Simulation summary

formula; space group; case; functional; remark; result
SiC; F-43m; B_i at the 90° C-core Shockley partial, Burgers vector 1/6⟨112⟩, line along ⟨110⟩, glide plane (111), core structure: glide set, with the double-period reconstruction, one defect per 12.3 Å of line; r2SCAN; this method missed its lab check in Si; "binding energy to the dislocation (positive if they attract, Fermi level at mid-gap, charge +1 at the core and +3 in the bulk) 4.67 eV; binding energy to the dislocation (positive if they attract, charge +1) 5.05 eV"
GaAs; F-43m; Ga on As's site at the As core of the Lomer edge dislocation, Burgers vector 1/2⟨110⟩, line along ⟨110⟩, glide plane (001), core structure: 5/7 ring, one defect per 16.0 Å of line; r2SCAN; "this method missed its lab check in Si; may be much too strong, as the cell's other dislocations add to the shear; the crystal between the cell's cores is strongly sheared"; binding energy to the dislocation (positive if they attract, charge 0) 1.03 eV
Si; Fd-3m; interstitial He at the perfect screw dislocation, Burgers vector 1/2⟨110⟩, line along ⟨110⟩, core structure: glide set, reconstructed with a double period, one defect per 15.4 Å of line; HSE06 on r2SCAN geometries; "the same calculation in r2SCAN missed its lab check; the clean core has a lower form, which was corrected for"; binding energy to the dislocation (positive if they attract, charge 0) 0.61 eV
InP; F-43m; substitutional Sb on the P site at the P-core 30° Shockley partial, Burgers vector 1/6⟨112⟩, line along ⟨110⟩, glide plane (111), core structure: glide set, with its core atoms paired along the line, one defect per 16.7 Å of line; HSE06 on r2SCAN geometries; the same calculation in r2SCAN missed its lab check in Si; binding energy to the dislocation (positive if they attract, charge 0) 0.27 eV